First-principles data

When Ir$_3$Y$_2$Ge$_5$ (space group Ibam) is calculated with r²SCAN, with independent particles, the optical constant k of the film at 193 nm is 2.28, the film RI at 193 nm is 2.23 and the thickness giving an optical density (OD) of 3 at a wavelength of 193 nm is 46 nm. When NiAs-type PtBi (space group P63/mmc) is calculated with r²SCAN, with independent particles, the optical constant k of the film at 193 nm is 1.96, the film RI at 193 nm is 1.20 and the thickness giving an optical density (OD) of 3 at a wavelength of 193 nm is 57 nm.